{"compound": "α-cristobalite SiO2(101) slab bearing 4.9 single silanols (≡Si-OH) per square nanometer of surface", "system": "band of the antisymmetric C-H stretch of CH3 bonded to Hf (2 modes per cell) at the reacting site after the step O-H* + Hf(MeCp)2Me(OMe) → O-Hf(MeCp)2Me* + MeOH, cell covering 1.6 square nanometres", "method": "r2SCAN+rVV10", "remark": "the product may have lower forms", "bond length averaged over the stretching bonds [Å]": 1.097, "k∥ (Cartesian, interatomic, along the bond) [eV/Å²]": 29.5}